DFT results

* bilayer of GaSe-type In2SSe (S-In-In-Se from the bottom) on InSe midway between AbbA BccB and AbbA CaaC stacking, stacking listed bottom to top, anions in uppercase, layers strained to a common in-plane lattice constant: rev-vdW-DF2 (remark: not checked against measurements; sensitive to the choice of valence shells) sliding energy measured from the AbbA BccB registry 21.66 meV per unit cell, d_int (distance between the layers' facing atomic planes) 3.103 Å
* R-type InSe bilayer shifted halfway from AbbA BccB to AbbA CaaC stacking, biaxial strain ε = -2%, site order: bottom to top, uppercase = anion: optB86b-vdW (remark: not checked against measurements; sensitive to the choice of valence shells) sliding energy measured from the AbbA BccB registry 17.49 meV per unit cell, d_int (distance between the layers' facing atomic planes) 3.179 Å